Calculated properties

r2SCAN+rVV10 gives a surface Al atom (bonded to 3 O, and to S of the adsorbate; 0.3 Å above the adsorbate-free surface's top heavy atom) beside intact adsorbed MeSH on bare (0001) surface of α-Al2O3 (coverage = 0.73/nm2) a min. Al-O bond distance of 1.71 angstrom, an Al-O bond length (max) of 1.72 angstrom and a distance from surface Al to the bonded S atom of the adsorbate of 2.40 angstrom. r2SCAN gives a Zn atom (neighbours O at 1.89, 1.92, 2.13 and 2.14 Å; H at 1.93 Å; nearest metal Ga at 2.88 Å; 1.93 Å from the defect) at interstitial H (charge 0; as H on metal; nearest metals Zn at 1.8 Å, Zn at 1.9 Å, Zn at 2.8 Å, Zn at 3.1 Å and Ga at 3.3 Å) in a-GaZnO (Ga:Zn = 2:1) (remark: a learned potential made the glass; this form is never the stable one in HSE06) a local s spin magnetization inside the PAW sphere of -0.009 electrons, a p contribution to the atom's net spin in its projector augmented-wave (PAW) sphere of -0.001 electrons and a local d spin magnetization in the PAW sphere of 0.034 electrons. transition-state theory on optB88-vdW//r2SCAN+rVV10 predicts that the reaction O-H* + MoOF4 → O-MoOF3* + HF on Cu2O(100) with 5.6 bridging OH per nm² (a model of copper's native oxide) (1.43 nm² cell, gas at 10 Pa) (remark: r2SCAN+rVV10 missed its lab check on sticking probabilities; a lower path may exist; an electron probably moves on adsorption) has an Ea(from adsorbed state, 250 °C) in the Arrhenius rate law of 0.72 eV and a lg(k/s⁻¹) for the reaction starting from the adsorbed state, 250 °C of 6.1. harmonic transition-state theory on optB88-vdW//rev-vdW-DF2 predicts that the reaction Cu(dmap)2* → Cu(CH3N(CH3)CH2C(CH3)O)(dmap)* + H* on Al-terminated θ-CuAl2(001) precovered with 3.8 CH3 per nm² (1.83 nm² cell, dmap: 1-dimethylamino-2-propoxide) (remark: the same calculation in rev-vdW-DF2 missed its lab check on clean surfaces' barriers; the surface itself rearranges; the layer rearranges into a higher form than its reference, and a lower one may exist; the barrier may be too high, as the path starts above the reactants' lowest state; the search may have missed a lower arrangement of the layer; may be too fast, as any rise to the separated fragments isn't counted) has a log10 of the rate constant of the forward reaction in s⁻¹ at 200 °C of -1.8, a log10 of the rate constant of the forward reaction in s⁻¹ at 300 °C of 1.0 and a log10 of the rate constant of the forward reaction in s⁻¹ at 400 °C of 2.9. ωB97M-V//ωB97X-D3(BJ) gives the ionizing collision of an electron with a free WH2 molecule producing WH + H⁺ + 2e (remark: not checked against measurements) a 0 K thermochemical threshold energy of 16.36 eV. B2GP-PLYP-D3(BJ)//ωB97X-D3(BJ) gives the gas-phase dissociative ionization e⁻ + Ga(vinyl)3 → Ga(vinyl)2⁺ + C2H3 + 2 e⁻ (remark: not checked against measurements) a 0 K thermochemical threshold energy of 9.64 eV. optB88-vdW//r2SCAN+rVV10 gives the reaction [C2H5O]* + HfCp2Me2 → Me* + [C2H5O]Hf(C5H5)2Me (HfCp2Me2 = bis(cyclopentadienyl)dimethylhafnium) at a full inhibitor layer of ethanol (bound by EtOH → C2H5O* + ½ H2; 6.7 per nm²) on bare W(110) (1.48 nm² cell) (remark: not checked against measurements; a higher saddle may lie on the way; an inhibitor lifts off the surface, over an unknown barrier; includes a rearrangement of the surface; the top may be a constrained point on the way into the layer) a transition-state energy referenced to the reactants at infinite separation of 1.71 eV. transition-state theory on r2SCAN+rVV10 gives the reaction O-H* + Ru(EtCp)2 → O-Ru(EtCp)* + EtCpH (Ru(EtCp)2 = bis(ethylcyclopentadienyl)ruthenium) at a full inhibitor layer of 1,3-diisopropylimidazol-2-ylidene (bound by IiPr + H* → C9H17N2*; 0.7 per nm²) on SiOCH model surface of methylated a-SiO2 (2.8 Si-CH3/nm², 1.4 OH/nm²) (A = 1.45 nm², P = 10 Pa) (remark: not checked against measurements; one patch of a glass that a learned potential made; the slab may have a lower form; with estimated vibrations) a base-10 logarithm of the product desorption rate constant in s⁻¹ at 250 °C of 6.8 and a log10 γ (γ = reaction probability per collision) at 250 °C of -25.9. harmonic transition-state theory on RPBE//rev-vdW-DF2 gives AlFI2* → AlFI* + I* on the Al-terminated Al3Ta(110) surface a log10 of the rate constant of the forward reaction in s⁻¹ at 200 °C of 7.4, a log10 of the rate constant of the forward reaction in s⁻¹ at 300 °C of 8.3, a log10 of the rate constant of the forward reaction in s⁻¹ at 400 °C of 8.9, a log10(k_rev/s⁻¹) at 300 °C, per site at unit coverages of 11.1 and a base-10 logarithm of the reactive sticking coefficient at 300 °C of 0.0. r2SCAN gives a Zn atom (with a share of the trapped electrons; neighbours O at 2.00, 2.07 and 2.21 Å; nearest metal Zn at 2.49 Å; 4.1 Å from the defect) at interstitial H (charge -1; as a hydroxyl; nearest metals Ga at 2.4 Å, Zn at 2.5 Å, Zn at 2.5 Å, Zn at 2.9 Å and Ga at 3.1 Å) in low-density amorphous structure of InGaZnO4 at 5.53 grams per cubic centimetre (remark: a learned potential made the glass; it may ionize in a larger cell; metals trap two of the electrons, and in HSE06 such forms are almost never as stable as charge +1; includes a lasting rearrangement of the glass) a sphere-projected s population difference for the same atom (defective minus defect-free) of 0.12. HSE06 (partly with r2SCAN force constants) + T-matrix and Boltzmann transport gives the point defect O_i in InP (electrically neutral, 1x10^20 defects/cc) (remark: the same calculation in r2SCAN missed its lab check; rough, as an atom is too loosely held to be harmonic) an average phonon-defect scattering rate at 0.5 THz of 0.043 ns⁻¹, an average phonon-defect scattering rate at 1 THz of 74 ns⁻¹, an average phonon-defect scattering rate at 1.5 THz of 26 ns⁻¹, an average phonon-defect scattering rate at 2 THz of 47 ns⁻¹ and an average phonon-defect scattering rate at 3 THz of 40 ns⁻¹. ωB97X-D3(BJ) gives gaseous SiCl2(py)⁺ (doublet, cation of: dichloro(pyridine)silicon) a ZPVE of 2.633 eV. r2SCAN+rVV10 gives polar orthorhombic (Pca21) HfO2 with Al on 6.25% of the cation sites and V on 6.25% of the cation sites (stress-free, one quasi-random Hf28Al2V2O64 cell) an average Bader charge of Al of 2.60 e, an average Bader charge of Hf of 2.73 e, an average Bader charge of V of 2.37 e and an average Bader charge of O of -1.35 e. r2SCAN gives Al on Zr's site in ZrSiO4 (I41/amd) a number of unpaired electrons per defect of charge +1 of 0.0, a number of unpaired electrons per defect of charge 0 of 1 and a number of unpaired electrons per defect of charge -1 of 0.0. r2SCAN+rVV10 predicts that the reaction Si-N + HF → Si-F + H-N of one molecule with one Si-N bond in amorphous SiCN:H dielectric whose H atomic fraction is 39% (represented by Si36N22C28H54) (for one 1.76 Å Si–N bond chosen for a low-energy transition state, attacked Si bonded to 1 H, 1 N and 2 C, leaving N bonded to 3 Si at 106° and 117° to that bond) (remark: the glass is a bond-switching model; the highest of 2 saddles; rough, as the saddle's unstable mode wasn't resolved) has a ZPE(TS) − ZPE(free gas) − ZPE(empty glass) of 0.06 eV. ωB97M-V//PBE0-D3(BJ) predicts that the gas-phase reaction POCl3 → PCl3 + O (remark: not checked against measurements) has a bond dissociation enthalpy at 298 K of 505.7 kJ/mol, a G(products) − G(reactants) at 298 K and 1 bar of 461 kJ/mol, a G(products) − G(reactants) at 500 K and 1 bar of 431 kJ/mol and a G(products) − G(reactants) at 700 K and 1 bar of 401 kJ/mol. rev-vdW-DF2//r2SCAN+rVV10 gives hydroxylated (-111)-oriented monoclinic ZrO2 with 4.5 bridging OH nm⁻², plus 1.5 adsorbed HCl nm⁻² (lateral cell area of 1.33 nm²) (remark: a rebuilt layer, which a real surface needn't reach) a vacuum potential energy step change from the unmodified surface, relative to the deep-slab potential of 0.45 eV. r2SCAN+rVV10 predicts that the reaction O-H* + Si(nPr)(OMe)3 → O-Si(nPr)(OMe)2* + MeOH (Si(nPr)(OMe)3 = trimethoxy(propyl)silane) on amorphous MoO3 with an OH density of 4.1 nm⁻², as a model of native Mo oxide (lateral cell area: 1.46 nm²) (remark: one patch of a glass that a learned potential made) has an interatomic distance across the newly formed Si–O bond in the relaxed product of 1.69 angstrom. ωB97M-V//r2SCAN+rVV10 gives the reaction SiH4(g) + H* → SiH3* + H2(g) (exchange with a surface group; the molecule's Si atom gives one of its own H atoms to the leaving group, and takes the surface's) at a surface Si atom on unrelaxed (coherent) Si0.75Ge0.25(001)-(2×1) layer with the in-plane lattice of Si, −1.0% strain, H-terminated surface (2.36 nm² slab cell) (remark: not checked against measurements; one random arrangement of the alloy) an E_ads before reaction (negative = bound) of -0.27 eV, a reaction energy from separated reactants to separated products of -0.09 eV, an energy of reaction from isolated reactants to adsorbed products, before any product desorbs of -0.13 eV and a desorption energy of the volatile product of 0.03 eV. transition-state theory on HSE06-D3(BJ)//r2SCAN+rVV10 gives the reaction aniline → NHPh* + H* (by N-H scission) on amorphous WO3 with 4.1 OH per nm² (a model of tungsten's native oxide) (1.46 nm² cell, gas at 10 Pa) (remark: r2SCAN+rVV10 missed its lab check on sticking probabilities; one patch of a glass that a learned potential made; with estimated vibrations) a lg(k/s⁻¹) for the reaction starting from the adsorbed state, 250 °C of -3.5. CCSD(T)//ωB97X-D3(BJ) gives the gas-phase dissociative ionization e⁻ + InMe(nPr) → InMe⁺ + nPr + 2 e⁻ (remark: not checked against measurements) a 0 K thermochemical threshold energy of 8.32 eV. r2SCAN+rVV10 gives a shorted capacitor of wurtzite AlN (0001) between W(110) electrodes (8 cation planes thick, bcc W strained to fit the film, abrupt single-domain model, planes counted from the interface that the polarization points away from) (remark: not checked against measurements) an average cation Bader charge in cation layer 1 of 2.39 e, an average cation Bader charge in cation layer 2 of 2.40 e, an average cation Bader charge in cation layer 3 of 2.40 e, an average cation Bader charge in cation layer 4 of 2.40 e, an average cation Bader charge in cation layer 5 of 2.40 e and an average cation Bader charge in cation layer 6 of 2.40 e. r2SCAN predicts that an O atom (bonded to 1 In and 2 Zn at 1.90 to 2.10 Å) in In-Ga-Zn oxide (amorphous, 2:1:2 metal atomic ratio) (defect-free, melt-quenched sample 4) (remark: such values missed their lab check; a learned potential made the glass) has a ¹⁷O quadrupole coupling constant (C_Q) of 4.16 MHz and a quadrupolar asymmetry of 0.88. ωB97M-V//PBE0-D3(BJ) predicts that the gas-phase reaction In(NH2) → In + NH2 (remark: not checked against measurements; spin-orbit coupling is treated only roughly) has a bond dissociation enthalpy at 298 K of 298.5 kJ/mol, a G(products) − G(reactants) at 298 K and 1 bar of 267 kJ/mol, a G(products) − G(reactants) at 500 K and 1 bar of 245 kJ/mol and a G(products) − G(reactants) at 700 K and 1 bar of 224 kJ/mol. CCSD(T)//ωB97X-D3(BJ) predicts that the gas-phase electron–TiCl3(NH2) collision process yielding the TiCl2(NH2)⁺ fragment ion, a neutral Cl atom and 2 free electrons (remark: not checked against measurements; some of this molecule's thresholds have a large triples correction) has a 0 K thermochemical threshold energy of 12.11 eV. PBEsol gives Hf0.5Zr0.5O2:Ce (Pca2₁, Ce on 25% of cation sites) (zero stress, single Hf12Zr12Ce8O64 SQS, single domain, axis 1 ∥ long axis, axis 3 ∥ P (fluorite reference)) (remark: not checked against measurements; functionals disagree widely) a piezoelectric tensor element e33 of -0.85 C m⁻². rev-vdW-DF2 gives the surface reaction AlH(CH3)2* → Al(CH3)2* + H* on the Al-terminated γ-TiAl(110) surface (remark: this method missed its lab check; further bonds break past the saddle) a reaction barrier measured from the adsorbed reactant of 0.04 eV and an ETS relative to the gas-phase reactant of -1.55 eV. r2SCAN+rVV10 gives a freestanding (101)-oriented tetragonal Hf0.5Zr0.5O2 (P42/nmc) thin film with a thickness of 5 cation layers (top and bottom each with 2 replacement(s) of one O by 2 F per 45 Å² cell, alternating atomic layers of Hf and Zr, (hkl) in the 3.6 × 3.6 × 5.2 Å setting) (remark: not checked against measurements) a mean Bader charge of the cations in cation layer 1 from the higher-vacuum-level face of 2.69 e, a mean Bader charge of the cations in cation layer 2 from the higher-vacuum-level face of 2.68 e, a mean Bader charge of the cations in cation layer 3 from the higher-vacuum-level face of 2.68 e, a mean Bader charge of the cations in cation layer 4 from the higher-vacuum-level face of 2.68 e and a mean Bader charge of the cations in cation layer 5 from the higher-vacuum-level face of 2.69 e. r2SCAN+rVV10//rev-vdW-DF2 predicts that the reaction Al(CH3)2Cl* → Al(CH3)2* + Cl* on Al-terminated Al3Ti(110) (remark: the same calculation in rev-vdW-DF2 missed its lab check; only an estimate, as no saddle converged; the top lies below the separated reactants or products) has an ETS relative to the gas-phase reactant of -1.20 eV. r2SCAN + T-matrix and Boltzmann transport gives the point defect B_N in AlN (charge state -2, free-carrier scattering neglected, defect concentration 1 × 10²⁰ cm⁻³) (remark: this method missed its lab check on dopants that give free carriers; the change in the bonds probably reaches beyond the atoms calculated) a mean inverse phonon lifetime at 2 THz from the defect mass difference alone of 0.0015 ns⁻¹, a mean inverse phonon lifetime at 3 THz from the defect mass difference alone of 0.0076 ns⁻¹, a mean inverse phonon lifetime at 4 THz from the defect mass difference alone of 0.024 ns⁻¹, a mean inverse phonon lifetime at 6 THz from the defect mass difference alone of 0.13 ns⁻¹, a mean inverse phonon lifetime at 8 THz from the defect mass difference alone of 0.63 ns⁻¹ and a mean inverse phonon lifetime at 12 THz from the defect mass difference alone of 0.42 ns⁻¹. G₀W₀@r2SCAN + r2SCAN+rVV10 relaxation energies predicts that the point defect B_S in Ge4Se3S (P-1) (chemically ordered alloy) (remark: not converged with the cell's size; not checked against measurements) has a (-/+) defect level above the top of the valence band of 0.38 eV, a (2-/-) defect level above the top of the valence band of 0.84 eV and a (3-/2-) defect level above the top of the valence band of 1.09 eV. r2SCAN-D4//PBE0-D3(BJ) predicts that the gas-phase reaction W(SiMe3)Cl5 → WCl5 + SiMe3 (remark: not checked against measurements; spin-orbit coupling is treated only roughly) has a bond dissociation enthalpy at 298 K of 123.7 kJ/mol.